Calculated properties

B in a void of the film (site 1, with no as neighbours) at a contact of amorphous Ti0.50(Si,Ge)0.50 on Si0.5Ge0.5, wide sample 8; r²SCAN; volume added by the dopant 6.76 Å³; energy left once the dopant is taken out 0.00098 eV; volume change left once the dopant is taken out, in size 0.090 Å³
P substituting for Si on the film side of the interface between Si and amorphous Co0.50Si0.50 (sample 1, site 2, coordinated by 4 Co and 2 Si); r2SCAN (VASP, unrelaxed, k points: 4); segregation energy from the bulk -0.13 eV; shift of the electron barrier -0.04 eV
Cu Σ5(210) STGB with S_Cu at the loose site; LDA (SIESTA, on a learned potential's structure, basis: double-ζ polarised, mesh ang: 28, reach ang: 12, transmission mesh ang: 130); specific resistance 0.804 fΩ m²
O-covered Al–Mo–Al(111) surface under a strain of +2%; the mean of r2SCAN and BEEF-vdW; O adsorption energy at 1/4 ML -4.24 eV; O adsorption energy from 1/4 to 1/2 ML -4.55 eV; change in work function at 1/4 ML -0.07 eV; upright O vibration at 1/4 ML 366 cm⁻¹; energy of swapping the top two layers under oxygen 0.99 eV/atom
O adlayer on a monolayer Rh film on Os(0001) under an imposed strain of -1.3%; PET-MAD (a learned potential); O adsorption energy at 1/4 ML -2.70 eV; O adsorption energy from 1/4 to 1/2 ML -2.20 eV; O adsorption energy from 1/2 to 1 ML -1.09 eV; upright O vibration at 1/4 ML 477 cm⁻¹
C-decorated (10-12) grain boundary of Ru (interstitial site no. 2); r2SCAN (CP2K, on a learned potential's structure, mesh ang: 28, transmission mesh ang: 130); specific resistance 0.604 fΩ m²
atom of sulfur moving across linkage 29 (Si²⁺-O-Si⁴⁺, bond angle of 171 degrees) in model A of the interface between Si(001) and SiO2; HSE06 (VASP, on relaxed structures, cutoff ev: 550, fock grid: Normal, force limit: 0.02); migration barrier 0.68 eV
O2 on 1 ML Pt/Ir(111) (clean surface); HSE06 (VASP); O2 dissociation barrier 1.05 eV; O2 dissociative adsorption energy -0.93 eV; work function before O2 arrives 5.61 eV
B hopping along Si¹⁺-Si¹⁺-O at a Si(110)/SiO2 interface, model A (entry 30: Si-Si 2.36 Å, Si-O-Si 143°) at -1.2% strain; r2SCAN (VASP, relaxed, mesh: 3); migration barrier 1.01 eV
oxygen on a monolayer of Mo on W(110), after 1.38 L of O2 at 300 K; BEEF-vdW (VASP, runs: 64); adsorption energy of the last O atoms -3.84 eV; mean O adsorption energy -4.00 eV
tantalum (110) surface with adsorbed O from an O2 exposure of 1.3 × 10⁻⁶ Torr·s at 350 K; kinetic Monte Carlo on BEEF-vdW (VASP); oxygen coverage 0.31 ML
O adlayer on a monolayer Pd film on Ru(0001) under an imposed strain of +3%; the mean of r2SCAN and BEEF-vdW; O adsorption energy at 1/4 ML -0.83 eV; O adsorption energy from 1/4 to 1/2 ML -0.38 eV; O adsorption energy from 1/2 to 1 ML 0.83 eV; change in work function at 1/4 ML 0.92 eV; upright O vibration at 1/4 ML 426 cm⁻¹; energy of swapping the top two layers under oxygen -0.032 eV/atom
Σ3(111) rhodium grain boundary with sulfur segregated to interstitial site 1; PET-MAD (a learned potential); segregation energy per defect -0.25 eV; excess volume 1.59 Å
oxygen on Al_ML/Ag(111); the mean of r2SCAN and BEEF-vdW; O adsorption energy at 1/4 ML -4.47 eV; O adsorption energy from 1/4 to 1/2 ML -4.57 eV; O adsorption energy from 1/2 to 1 ML -5.50 eV; change in work function at 1/4 ML -0.18 eV; upright O vibration at 1/4 ML 333 cm⁻¹; energy of swapping the top two layers under oxygen 2.1 eV/atom
H3Si-SnH3 bond activation by insertion of SiHF; CCSD(T) at the basis limit; insertion barrier 12.76 kJ/mol; reaction energy -180.60 kJ/mol
Ga substituting for Si in atomic layer 1 of the interface between amorphous Ti0.50Si0.50 and Si (site 3, coordinated by 2 Ti and 3 Si, sample 15); HSE06 with spin–orbit coupling; segregation energy from the bulk -1.25 eV; shift of the electron barrier 0.096 eV
carbon substituted for germanium on the film side of the interface between amorphous Ti0.50(Si,Ge)0.50 and the Si0.5Ge0.5 substrate (sample 13, site 1, surrounded by 5 Ti and 1 Ge); r²SCAN; volume added by the dopant -2.57 Å³; energy left once the dopant is taken out 0.0010 eV; volume change left once the dopant is taken out, in size 0.011 Å³
As diffusion along Si⁴⁺–O–Si⁴⁺ in a-SiO2 (model A, crossing 1, ∠Si–O–Si = 119°); HSE06 (CP2K, on relaxed structures, arrangements: 3); formation energy relative to the atom in crystalline Si 3.17 eV
Al substituting for Si in the film (site 1, 2 Ti and 2 Si neighbors) of the amorphous Ti0.50Si0.50/Si contact (wide sample 9); HSE06 with spin–orbit coupling; segregation energy from the bulk -1.57 eV; shift of the electron barrier 0.053 eV
oxygen on the (0001) face of rhenium subjected to -2% strain; the mean of r2SCAN and BEEF-vdW; O adsorption energy at 1/4 ML -3.41 eV; O adsorption energy from 1/4 to 1/2 ML -3.29 eV; change in work function at 1/4 ML 0.10 eV; upright O vibration at 1/4 ML 559 cm⁻¹; energy of swapping the top two layers under oxygen 0.00 eV/atom
Pb jump along Si(0)–Ge–O with Ge substituted for Si(III) at the SiO2/Si(001) interface (model A, entry 1, r(Si–Si) = 2.39 Å, θ(Si–O–Si) = 118°, strain ε = +2.5%); HSE06; formation energy relative to the atom in crystalline Si 2.61 eV; energy change in the hop -0.630 eV
P for Ge in plane 4 (site 3, with 2 Ge and 2 Si as neighbours) at a contact of amorphous Ti0.50(Si,Ge)0.50 on Si0.5Ge0.5, sample 22; HSE06 with spin–orbit coupling; segregation energy from the bulk -0.37 eV; shift of the electron barrier -0.663 eV
niobium (110) surface with adsorbed O from an O2 exposure of 300 × 10⁻⁶ Torr·s at 250 K; the mean of r2SCAN and BEEF-vdW (remark: a bulk oxide is more stable); adsorption energy of the last O atoms -3.55 eV; mean O adsorption energy -4.30 eV
In in a void of the film (site 2, with 1 Mo and 7 Si as neighbours) at a contact of amorphous Mo0.33Si0.67 on Si, sample 3; r2SCAN (VASP, relaxed, k points: 4, spin orbit: False); segregation energy from the bulk -0.98 eV; shift of the electron barrier -0.162 eV; volume added by the dopant 8.82 Å³